DFT results

GGA-PBE predicts that SnSi2Ge3 in No. 36 has an atomic volume of 24.2 Å3/atom.
DFT-LDA gives ordered In0.75Al0.25P in No. 38 an atomic volume of 23.6 Å3/atom.